First-principles data

HgP2 (I4122) | PET-MAD-S 1.6 (machine-learned potential) | C44 13.64 GPa | polycrystalline Poisson's ratio ν (Hill average) 0.316
CaGaNi2 (P63/mmc) | PET-OMat-S (machine-learned potential) | C44 15.26 GPa | polycrystalline Poisson's ratio ν (Hill average) 0.294 | longitudinal sound speed in the polycrystalline material 4.417 km/s | aggregate shear-wave velocity VS 2.385 km/s | Debye temperature from elastic constants 302.8 K
Al2HfTiZn4 (P-6m2) | PET-OMat-S (machine-learned potential) | C44 37.39 GPa | polycrystalline Poisson's ratio ν (Hill average) 0.406 | longitudinal sound speed in the polycrystalline material 4.166 km/s | aggregate shear-wave velocity VS 1.659 km/s | Debye temperature from elastic constants 220.0 K
Zn4HgO5 (I4/m) | MACE-MPA-0 (machine-learned potential) | C44 58.20 GPa | polycrystalline Poisson's ratio ν (Hill average) 0.365 | longitudinal sound speed in the polycrystalline material 4.880 km/s | aggregate shear-wave velocity VS 2.249 km/s | Debye temperature from elastic constants 336.8 K